compound, symmetry, case, theory, remark, "lowest resonant phonon-scattering frequency, sharp or broad, from the scattering phase shifts [THz]"
4H-silicon carbide, -, "C-site Na, 4H polytype, hexagonal C site, charge state +3, Na relaxed off-center, resembling a vacancy-interstitial pair", PBEsol (partly with r²SCAN force constants) + T-matrix, "not checked against measurements; the defect's scattering is probably a little low; a charged defect's resonance can depend on the cell's size; from a small supercell, whose images affect the defect strongly; rough, as a distortion around the defect is nearly unstable", 3.0
wurtzite aluminum nitride, "P63mc, #186", "Ni at an interstitial site, charge state +1, 1 unpaired electron", HSE06 (partly with r²SCAN force constants) + T-matrix, not checked against measurements; the defect's scattering is probably a little low; a charged defect's resonance can depend on the cell's size; leaves out scattering by the defect's spin or reorientation, 3.5